Task: estimate the r2SCAN+rVV10 result for a free-standing (101) film of 8 cation layers cut from polar orthorhombic (Pca21) ZrO2 (polar axis c, with 3 × (O replaced by NH) on each face per 37 Å² cell, faces named by its polarization as cut) (remark: not checked against measurements; the film left that phase as it relaxed, and what it became depends on the search).
Answer: excess stress per face along the cell's 5.06 Å edge (positive if tensile) -4.59 N/m, excess stress per face perpendicular to the cell's 5.06 Å edge (positive if tensile) 6.36 N/m and magnitude of the shear excess stress per face along the cell's 5.06 Å edge 0.04 N/m

Q: What does scalar-relativistic r2SCAN give for a neutral N atom interacting with a neutral Sn atom in vacuum (lowest-lying state found, central collision (b = 0), energy in the centre-of-mass frame) (remark: not checked against measurements)?
A: The distance of closest approach (at 1 eV) is 1.503 Å, the distance of closest approach (at 3 eV) is 1.443 Å, the distance of closest approach (at 10 eV) is 1.313 Å, the distance of closest approach (at 30 eV) is 1.132 Å, the distance of closest approach (at 100 eV) is 0.881 Å and the distance of closest approach (at 300 eV) is 0.658 Å.

Q: What does RPBE//r2SCAN+rVV10 give for the etch step *MoO2 + *F → MoO2F(g) (the Mo is an adatom, and takes F from the terrace) on F-covered Mo(110) (0.9 F atoms per nm² on the terrace) (cell area 1.12 nm²) (remark: not checked against measurements; the open-shell product is less sure)?
A: The overall barrier (largest rise from any state to a later one, desorption included) is 3.42 eV.

Task: estimate the r²SCAN result for S-doped Σ11 (332)[1-10] symmetric tilt grain boundary in fcc Cu (1.20 nm² per solute atom) (remark: not checked against measurements).
Answer: free-surface segregation energy from a substitutional site in bulk Cu (negative if bound) (solute at its most stable site on either fracture surface) -2.53 eV

Task: estimate the rev-vdW-DF2 result for an ordered monolayer of the thiol C11H24OS (R-SH → RS* + ½ H2, R = 11-hydroxyundecyl) on W(110) (clean surface) (remark: not checked against measurements; a small difference, which magnifies errors).
Answer: reaction energy per added molecule (on going from 3.54 to 4.04 per nm², negative if favourable) -2.8 eV and reaction energy per added molecule (on going from 4.04 to 4.72 per nm², negative if favourable) -3.2 eV

Q: What does r2SCAN-D4/SMD//B3LYP-D4 give for the breaking of the Si-O bond in a cluster model of SiO2, Si(OSiH3)(OH)2-OSiH3, on reaction with HF in the aqueous phase (4 extra explicit H2O, [etchant] = 1 M, associative pathway) (remark: this method missed its lab check; in ωB97M-V/SMD it lies below a neighboring minimum, so is no barrier from that side)?
A: The Gibbs energy of the second transition state relative to the separated reactants (H transfer, 25 °C) is 37.1 kJ/mol and the Gibbs energy of the third transition state relative to the separated reactants (Si-O breaks, 25 °C) is 43.3 kJ/mol.

Q: What does RPBE on rescaled r2SCAN geometries give for a freestanding 0.61-nm-thick (100)-oriented thin film of Al3Sc (space group Pm-3m) (atomic layers: 3, termination: Al on both faces)?
A: The density of states at the Fermi level is 0.679 states/(eV atom).

Task: estimate the RPBE//r2SCAN+rVV10 result for initially bare cubic TaN(100), after replacing 10.4 N per nm² by O (cell area 0.77 nm²) (remark: a rebuilt layer, which a real surface needn't reach; the starting surface has a lower form).
Answer: work function 4.91 eV and change in work function from the unmodified surface 1.96 eV